Computed values

tetragonal tungsten digermanide [I4/mmm, No. 139], neutral H_i center, 48-atom supercell, W-rich conditions / PBEsol / energy of formation: 1.00 eV
rhombohedral AlCInTe [R3m, No. 160], (11-20) slab, 7.1 Å thick film / MACE-MPA-0 (machine-learned potential) / surface energy: 0.45 J m⁻²
hexagonal Ge4Mn6Sn2Y [P-6m2, No. 187] / PBE / calculated E_g: 0.00 eV
monoclinic AlGa3N3P [Cm, No. 8], (010) slab, 5.0 Å thick film / PBEsol / surface energy: 1.15 J m⁻²
orthorhombic ordered W1.5Mo0.5Ru [Amm2, No. 38] / r²SCAN / average distance from Ru to its 8 nearest neighbors: 2.740 angstrom
cubic lithium oxychloride [Pm-3m, No. 221], Te_Cl center, 1 in every 8 substituted / PBE / total spin magnetic moment of the cell: 0.991 μB / largest local magnetic moment (spin contribution): 0.213 μB
orthorhombic CNNb2 [Pmmn, No. 59], neutral C_i center, 32-atom supercell, referenced to the pure elements / PBE (remark: doubtful: it includes the strain energy of another functional's geometry) / energy of formation: 4.83 eV
NbW [Cmmm] / PBE / mean atomic volume: 16.9 Å³ per atom